First-principles data

Sr4GeP4 [P-43n, No. 218]
functional: r²SCAN+rVV10
ΔHf: -1.2 eV/atom

CaLa2Zn9 [R-3m, No. 166]
functional: r2SCAN
ΔHf: -0.3 eV/atom

Pt12AgSn3 [P4/mmm, No. 123]
functional: r2SCAN
ΔHf: -0.3 eV/atom

Ag3CuS2 [P1]
functional: r2SCAN
ΔHf: -0.1 eV/atom

BaInSb [Pnma, No. 62]
functional: r²SCAN+rVV10
ΔHf: -0.9 eV/atom

Mo2Si [I4/mcm, No. 140]
functional: r2SCAN
ΔHf: -0.3 eV/atom

K2PtO2 [Immm, No. 71]
functional: r2SCAN
ΔHf: -1.2 eV/atom

Ti2Ni [I4/mcm, No. 140]
functional: r2SCAN
ΔHf: -0.3 eV/atom
observed: Ti2Ni (Fd-3m): formation enthalpy -0.2891 eV/atom (298 K)

Sr3Mn2WO9 [P-3m1]
functional: r²SCAN+U
ΔHf: -2.7 eV/atom

BaCrF7 [P21/c]
functional: r²SCAN+U
ΔHf: -3.0 eV/atom

Ti2ReOs [Fm-3m, No. 225]
functional: r2SCAN
ΔHf: -0.6 eV/atom

Ba3PuRe2N8 [P-3m1]
functional: r2SCAN
ΔHf: -1.0 eV/atom

Au6Zn3Ga [P21/m]
functional: r2SCAN
ΔHf: -0.2 eV/atom

GeIrTe [P2_1/c, No. 14]
functional: r2SCAN
ΔHf: -0.5 eV/atom

EuRh2Si2 [I4/mmm, No. 139]
functional: r2SCAN
ΔHf: -1.1 eV/atom

Sc4CoRh3 [Pmmm, No. 47]
functional: r2SCAN
ΔHf: -0.9 eV/atom

BaCu4Te3 [Cmcm, No. 63]
functional: r2SCAN
ΔHf: -0.6 eV/atom

In2SnMoO8 [Cmmm, No. 65]
functional: r2SCAN
ΔHf: -1.9 eV/atom

VMnRu [I4mm]
functional: r2SCAN
ΔHf: -0.3 eV/atom

ScTiFe2 [P4/mmm, No. 123]
functional: r2SCAN
ΔHf: 0.0 eV/atom

Sr2LaRh9 [R-3m, No. 166]
functional: r2SCAN
ΔHf: -0.3 eV/atom

CaTi2Sb2O [P4/mmm, No. 123]
functional: r2SCAN
ΔHf: -1.5 eV/atom

KEu(SO4)2 [P-1, No. 2]
functional: r2SCAN
ΔHf: -2.1 eV/atom

Pd5Pt2Zn4 [C2/m, No. 12]
functional: r2SCAN
ΔHf: -0.4 eV/atom